DFT results

- monoclinic Sc<sub>4</sub>BiSe<sub>2</sub> in P2<sub>1</sub>/m, No. 11, substitutional Sb on the Bi site (SbBi), 1 in 4: HSE06 energy of substitution -0.67 eV
- Rb6HgS4 in P63mc, P substituting for S (8-fold site), 1 in 16: HSE06 (remark: doubtful: it includes the strain energy of another functional's geometry) energy of substitution 2.79 eV